Simulation summary

otherwise clean Si(001)-2×1, reaction Br* + H* → HBr(g) (recombinative desorption) at the two atoms of one dimer (Si-Br and Si-H), 2.36 nm² cell; r²SCAN+rVV10; zero-point vibrational energy (ZPVE) correction to the reaction energy for forming the separated products -0.09 eV